Computed values

DFT (LDA) run on monoclinic Ti2MnTe6 [No. 12] finished: computed energy gap = 0.0 eV
DFT-HSE06 run on rhombohedral YNi4ZnSn2(11-20) surface [No. 166], film 4.2 angstroms in thickness finished: computed energy gap = 0.0 eV